Crystal & System & Functional & Remark & Result \\
\hline
wurtzite AlN with O replacing N at the 180° domain wall on (10-10) & zigzag wall with the IDB* structure, biaxial strain ⊥ c = +2%, q = +1, wall area 93 Å²/defect, wall planarity enforced during motion & r2SCAN on r2SCAN+rVV10 geometries & not checked against measurements & Eb of the pristine domain wall (same wall area) 2.541 eV \\
wurtzite GaN with Be on 2.08% of the cation sites and O on 2.08% of the anion sites & stress-free, one quasi-random Ga47BeN47O cell & r2SCAN+rVV10 & not checked against measurements & k_t² 1.8 % \\